Computed values

Compound; System; Theory; Remark; Result
gaseous Ti(NH2)(NMe2)2⁻; triplet, anion of: amidobis(dimethylamido)titanium; ωB97M-V//ωB97X-D3(BJ); "the singlet is spin-contaminated, so the true gap may differ much; a ground state's spin is unsure; the ion is at best metastable"; electronic energy of the singlet state with respect to the triplet state 0.03 eV
gaseous AlH(AsH3); name: (arsine)hydridoaluminium; binary-encounter-Bethe (BEB) theory on Hartree-Fock orbitals with an ωB97M-V threshold; not checked against measurements; "kiz (Maxwellian, Te = 2 eV) 1.4e-15 m³/s; kiz (Maxwellian, Te = 3 eV) 6.7e-15 m³/s; kiz (Maxwellian, Te = 5 eV) 2.9e-14 m³/s; kiz (Maxwellian, Te = 10 eV) 1e-13 m³/s"
Ru_2 cluster on α-cristobalite SiO2(101) functionalized with F at 4.9 per nm²; unreacted adsorbed state; HSE06+D3(BJ)//r2SCAN+rVV10; "the same calculation in r2SCAN+rVV10 missed its lab check; rests on an intact structure that is metastable against reacting with the surface"; energy of the heaped or upright form less the flat-lying form 0.03 eV
one adsorbed Ir atom at a B-type step (triangular microfacet) of Ir(111) with an alternating Ir–Zn step edge; -; GGA-PBEsol; "the same calculation in r2SCAN+rVV10 missed its lab check on metal adatoms; the adatom is metastable, as it's lower once it enters or rearranges the surface; the added element's arrangement is assumed"; atomic adsorption energy at the ascending step edge, relative to the free atom (negative if bound) -7.172 eV
amorphous oxide of Ga and Zn in the atomic ratio 1:5; O atom (bonded to 1 Ga and 3 Zn at 1.92 to 2.08 Å), pristine structure from quench run 1; r²SCAN; "such values missed their lab check; a learned potential made the glass"; "¹⁷O quadrupolar coupling constant C_Q 2.08 MHz; asymmetry ηQ of the quadrupole coupling tensor 0.45"
amorphous In-Ga-Zn-O (In:Ga:Zn = 1:3:6); "Ga atom (bonded to 4 O; 3.99 Å from the defect) at interstitial H (charge +1; as a hydroxyl; nearest metals Zn at 2.4 Å, Ga at 2.4 Å, Ga at 2.5 Å, Ga at 2.5 Å and Zn at 2.6 Å)"; r²SCAN; "such values missed their lab check; a learned potential made the glass; includes a lasting rearrangement of the glass"; "NQCC C_Q for Ga-71 15.9 MHz; asymmetry ηQ of the quadrupole coupling tensor 0.18"
Mg/Nb co-substituted wurtzite GaN with cation-site fractions of 8.33% Mg and 4.17% Nb; fully relaxed, single Ga42Mg4Nb2N48 SQS, single domain; LDA; the same calculation in r2SCAN+rVV10 missed its lab check; "piezoelectric modulus d33 3.9 pm/V; piezoelectric modulus d31 -1.9 pm/V; piezoelectric modulus d15 -3.5 pm/V; effective d33,f of a film clamped by its substrate, along c 2.76 pm/V"
deposition of solid Ru from gaseous Ru(PF3)5 and HCHO by Ru(PF3)5 + 15 HCHO → Ru + 15 CO + 5 PH3 + 15 HF, with all other species gaseous; -; r2SCAN+rVV10//rev-vdW-DF2; this method missed its lab check, putting depositions too far uphill; "electronic energy of reaction 17.41 eV; ΔG at 200 °C with each gas at 1 bar 2.47 eV; ΔG at 300 °C with each gas at 1 bar -0.30 eV; ΔG at 400 °C with each gas at 1 bar -3.07 eV"
amorphous In-Ga oxide (In:Ga = 3:1); O atom (bonded to 3 In at 2.05 to 2.10 Å), defect-free, quenched sample 2; LAK on r2SCAN geometries; "such values missed their lab check; a learned potential made the glass"; ¹⁷O quadrupolar coupling constant C_Q 5.09 MHz
amorphous oxide of In and Zn in the atomic ratio 1:2; "O atom (bonded to 4 Zn; 2.91 Å from the defect) at interstitial H (charge +1; as a hydroxyl; nearest metals Zn at 2.5 Å, Zn at 2.6 Å, In at 2.6 Å, In at 2.6 Å and Zn at 2.8 Å)"; LAK on r2SCAN geometries; "such values missed their lab check; a learned potential made the glass"; ¹⁷O quadrupolar coupling constant C_Q -0.98 MHz
an isolated pair of neutral Zr and Ag atoms; lowest electronic state found; scalar-relativistic r2SCAN; -; "HOMO eigenvalue at an interatomic distance of 0.7 Å -3.88 eV; HOMO eigenvalue at an interatomic distance of 0.8 Å -3.15 eV; HOMO eigenvalue at an interatomic distance of 0.9 Å -3.24 eV; HOMO eigenvalue at an interatomic distance of 1 Å -3.64 eV; HOMO eigenvalue at an interatomic distance of 1.1 Å -3.95 eV; HOMO eigenvalue at an interatomic distance of 1.2 Å -3.86 eV"
step in which adsorbed RhCl2 and adsorbed H react to give adsorbed RhCl and adsorbed HCl on Al/Rh-terminated RhAl(110); -; optB88-vdW//rev-vdW-DF2; "the same calculation in rev-vdW-DF2 missed its lab check; only an estimate, as no saddle converged"; activation barrier with respect to the separately adsorbed reactants 1.64 eV
gaseous Rh(iPr-amd)⁺; doublet, cation of: (N,N'-diisopropylacetamidinato)rhodium; B2GP-PLYP-D3(BJ)//ωB97X-D3(BJ); -; electronic energy of the quartet relative to the doublet 0.63 eV
F_O defect in a-In-Zn-O (In/Zn = 1/1); at an O site originally bonded to Zn at 1.96 Å, In at 2.09 Å, In at 2.14 Å, Zn at 2.22 Å, Fermi level at the conduction band minimum, against ½F2 and ½O2; HSE06 (relaxed in HSE06); "a learned potential made the glass; not checked against measurements; one site in one model; includes a lasting rearrangement of the glass"; formation energy in charge state -1 0.92 eV
clean Mo(110) surface; "C atom (in CH3OS; bonded to 3 H and S) of reacted MeSO3H (split into CH3OS (on Mo), O (on Mo) and OH (on Mo)), surface concentration Γ = 0.89 nm⁻²"; PBEsol ΔSCF on r2SCAN+rVV10 geometries; "its lab check passed, but had no case like this; other products may be lower"; binding energy Eb of the carbon 1s level with respect to the Fermi energy after calibration to one experimental line 284.96 eV
hydroxylated m-HfO2(-111) slab with 2.3 singly coordinated and 2.3 bridge-bonded OH groups per nm² of surface; "Hf atom (in C2H7HfNO; bonded to O and N, and to 3 O of the surface) of the adsorbed product of the step (O)2Hf(NMe2)2* + H2O → (O)2Hf(NMe2)(OH)* + HNMe2 (earlier: Hf(NMe2)4 binds at O-H and loses NMe2 as HNMe2, then the grafted group loses NMe2 as HNMe2 to another O-H), surface concentration Γ = 0.76 nm⁻²"; HSE06 ΔSCF on r2SCAN+rVV10 geometries; "not checked against measurements; the product may have lower forms; less sure for a transition metal in a compound"; ΔBE(Hf 4f7/2) vs. Hf bound to 4 N in Hf(NMe2)4(g) 0.75 eV